First-principles data

| Compound | System | Theory | Remark | Em (adjacent Ru atom into the vacancy) [eV] |
|---|---|---|---|---|
| amorphous Ru₇₂B₂₈ with one ruthenium atom removed | avg. over sites | RPBE on r2SCAN geometries | not checked against measurements; a learned potential made the glass; sites were chosen for an easy hop of the host's atom | 0.70 |
| amorphous Ru₅₀Ti₅₀ with one ruthenium atom removed | avg. over sites | PBEsol on r2SCAN geometries | not checked against measurements; a learned potential made the glass; sites were chosen for an easy hop of the host's atom | 0.69 |